Simulation summary

## Lu3YO6 (No. 146)
an estimate of Ce³⁺'s light (r2SCAN+U ΔSCF and a learned potential's force constants, scaled to measurement) results
estimated energy of Ce³⁺'s 5d-4f emission: 2.46 eV

## Ni5PtN2 (Cmmm), (010) surface
DFT (r2SCAN) results
adsorption energy of whole H2O in r2SCAN: -0.40 eV

## PrNiBi2 (No. 129)
DFT (r2SCAN) results
density: 9.97 g/cm³
energy above competing phases: 35 meV/atom
states at Fermi level: 0.61 per eV per atom

## Yb2Ge2O7 (Fd-3m)
hybrid DFT (HSE06) results
calculated least direct gap: 4.72 eV

## Na2Tl2V2O7 (No. 147)
DFT (r2SCAN) results
density: 5.55 g/cm³
cohesive energy: 4.87 eV/atom

## In7Ga8Al16SbO48 (No. 3)
hybrid DFT (HSE06) results
density: 4.77 g/cm³

## Ta11Ru6Hg2 (No. 139)
DFT (r2SCAN) results
volume: 17.0 Å³ per atom

## Ni2IrGa3 (No. 65), (021) face, spin-restricted
DFT (r2SCAN) results
surface energy: 1.73 J/m²

## LiBaB3O6 (No. 20)
DFT (r2SCAN) results
volume: 14.2 Å³ per atom

## Na2ZnTiSe4 (No. 121)
r2SCAN+rVV10 results
volume: 22.7 Å³ per atom

## InTa4Te8 (No. 160)
DFT (r2SCAN) results
volume: 28.0 Å³ per atom

## CsAs2Se3 (No. 62)
r2SCAN+rVV10 results
calculated band gap: 1.68 eV